Calculated properties

r2SCAN+rVV10 run on C10H12O14Y2 [P-1] finished: mean Bader effective charge QB of Y = 2.36 e, mean Bader effective charge QB of H = 0.26 e, mean Bader effective charge QB of C = 1.03 e, mean Bader effective charge QB of O = -1.29 e
r²SCAN run on Zr3RuO [Cmcm] finished: mean Bader effective charge QB of Zr = 1.32 e, mean Bader effective charge QB of Ru = -2.44 e, mean Bader effective charge QB of O = -1.50 e
r²SCAN run on KIn4 [I4/mmm, No. 139] finished: mean Bader effective charge QB of K = 0.76 e, mean Bader effective charge QB of In = -0.19 e
r²SCAN run on Ti2W [I4/mmm] finished: mean Bader effective charge QB of Ti = 0.93 e, mean Bader effective charge QB of W = -1.87 e
r²SCAN run on Mg4SnGe [R-3m, No. 166] finished: mean Bader effective charge QB of Mg = 1.53 e, mean Bader effective charge QB of Sn = -3.06 e, mean Bader effective charge QB of Ge = -3.08 e
r²SCAN run on ZrNi8Zn3 [P3m1, No. 156] finished: mean Bader effective charge QB of Zr = 1.64 e, mean Bader effective charge QB of Ni = -0.33 e, mean Bader effective charge QB of Zn = 0.33 e
r²SCAN run on CaZr4Ir5 [P4/mmm] finished: mean Bader effective charge QB of Ca = 1.34 e, mean Bader effective charge QB of Zr = 1.75 e, mean Bader effective charge QB of Ir = -1.67 e
r²SCAN run on Au4Zn3Ga [I4/mmm] finished: mean Bader effective charge QB of Au = -0.63 e, mean Bader effective charge QB of Zn = 0.63 e, mean Bader effective charge QB of Ga = 0.64 e
r²SCAN run on MnIr3 [Pm-3m, No. 221] finished: mean Bader effective charge QB of Mn = 1.03 e, mean Bader effective charge QB of Ir = -0.34 e
r²SCAN run on CaAu3Zn2 [Cmcm, No. 63] finished: mean Bader effective charge QB of Ca = 1.51 e, mean Bader effective charge QB of Au = -0.76 e, mean Bader effective charge QB of Zn = 0.39 e
r²SCAN run on Ti6Ga3Al [P21/m, No. 11] finished: mean Bader effective charge QB of Ti = 0.81 e, mean Bader effective charge QB of Ga = -1.32 e, mean Bader effective charge QB of Al = -0.90 e
r2SCAN+U run on Cs2TlVOF5 [I4mm, No. 107] finished: mean Bader effective charge QB of Cs = 0.92 e, mean Bader effective charge QB of Tl = 0.87 e, mean Bader effective charge QB of V = 2.27 e, mean Bader effective charge QB of O = -1.00 e, mean Bader effective charge QB of F = -0.80 e
r2SCAN+U run on TlNpTiCl6 [P-31c] finished: mean Bader effective charge QB of Tl = 0.80 e, mean Bader effective charge QB of Np = 2.11 e, mean Bader effective charge QB of Ti = 1.55 e, mean Bader effective charge QB of Cl = -0.74 e
r²SCAN run on Ac2Sn2O7 [Fd-3m] finished: mean Bader effective charge QB of Ac = 2.28 e, mean Bader effective charge QB of Sn = 2.55 e, mean Bader effective charge QB of O = -1.38 e
r2SCAN+U+rVV10 run on Co(H2PO2)Cl·H2O [Pbca, No. 61] finished: mean Bader effective charge QB of Co = 1.42 e, mean Bader effective charge QB of H = 0.04 e, mean Bader effective charge QB of P = 3.41 e, mean Bader effective charge QB of O = -1.43 e, mean Bader effective charge QB of Cl = -0.71 e
r²SCAN run on V4AuZnC2 [P-6m2, No. 187] finished: mean Bader effective charge QB of V = 1.27 e, mean Bader effective charge QB of Au = -0.85 e, mean Bader effective charge QB of Zn = -0.55 e, mean Bader effective charge QB of C = -1.83 e
r²SCAN run on MnFe3Pd12 [P4/mmm, No. 123] finished: mean Bader effective charge QB of Mn = 0.95 e, mean Bader effective charge QB of Fe = 0.85 e, mean Bader effective charge QB of Pd = -0.29 e
r²SCAN run on La2Ir3Ge [R-3m] finished: mean Bader effective charge QB of La = 1.42 e, mean Bader effective charge QB of Ir = -0.97 e, mean Bader effective charge QB of Ge = 0.08 e
r²SCAN run on Hf4Ga2CN [P-3m1, No. 164] finished: mean Bader effective charge QB of Hf = 1.62 e, mean Bader effective charge QB of Ga = -1.11 e, mean Bader effective charge QB of C = -2.25 e, mean Bader effective charge QB of N = -2.02 e
r2SCAN+rVV10 run on Pr3TiSb5 [P63/mcm, No. 193] finished: mean Bader effective charge QB of Pr = 1.49 e, mean Bader effective charge QB of Ti = 1.24 e, mean Bader effective charge QB of Sb = -1.14 e
r²SCAN run on FePd2 [I4/mmm, No. 139] finished: mean Bader effective charge QB of Fe = 0.78 e, mean Bader effective charge QB of Pd = -0.39 e
r²SCAN run on Ba3SrCa2Mo2O12 [P-4m2, No. 115] finished: mean Bader effective charge QB of Ba = 1.60 e, mean Bader effective charge QB of Sr = 1.67 e, mean Bader effective charge QB of Ca = 1.56 e, mean Bader effective charge QB of Mo = 2.89 e, mean Bader effective charge QB of O = -1.28 e
r²SCAN run on RbLaPtO3 [C2/m, No. 12] finished: mean Bader effective charge QB of Rb = 0.82 e, mean Bader effective charge QB of La = 2.10 e, mean Bader effective charge QB of Pt = 0.73 e, mean Bader effective charge QB of O = -1.22 e
r²SCAN run on Ca2PaPuO8 [Cmmm, No. 65] finished: mean Bader effective charge QB of Ca = 1.63 e, mean Bader effective charge QB of Pa = 2.94 e, mean Bader effective charge QB of Pu = 2.77 e, mean Bader effective charge QB of O = -1.12 e
r²SCAN run on Ti3Zn [Pm-3n, No. 223] finished: mean Bader effective charge QB of Ti = 0.57 e, mean Bader effective charge QB of Zn = -1.71 e
r²SCAN run on Sc2Pd3Si [P63/mmc, No. 194] finished: mean Bader effective charge QB of Sc = 1.60 e, mean Bader effective charge QB of Pd = -1.04 e, mean Bader effective charge QB of Si = -0.06 e
r²SCAN run on ScZr3Zn8 [R3m, No. 160] finished: mean Bader effective charge QB of Sc = 1.39 e, mean Bader effective charge QB of Zr = 1.09 e, mean Bader effective charge QB of Zn = -0.58 e
r²SCAN run on FeNi4Pt7 [P-1, No. 2] finished: mean Bader effective charge QB of Fe = 0.94 e, mean Bader effective charge QB of Ni = 0.40 e, mean Bader effective charge QB of Pt = -0.36 e
r2SCAN+rVV10 run on CsZnUS3 [Cmcm] finished: mean Bader effective charge QB of Cs = 0.82 e, mean Bader effective charge QB of Zn = 0.85 e, mean Bader effective charge QB of U = 1.91 e, mean Bader effective charge QB of S = -1.19 e
r²SCAN run on AlTi4Se8 [F-43m, No. 216] finished: mean Bader effective charge QB of Al = 2.21 e, mean Bader effective charge QB of Ti = 1.64 e, mean Bader effective charge QB of Se = -1.10 e
r2SCAN+rVV10 run on Ba2CrThTe7 [Pnma, No. 62] finished: mean Bader effective charge QB of Ba = 1.43 e, mean Bader effective charge QB of Cr = 1.02 e, mean Bader effective charge QB of Th = 1.99 e, mean Bader effective charge QB of Te = -0.84 e
r2SCAN+rVV10 run on K2SnBi [Pbcm] finished: mean Bader effective charge QB of K = 0.74 e, mean Bader effective charge QB of Sn = -0.37 e, mean Bader effective charge QB of Bi = -1.10 e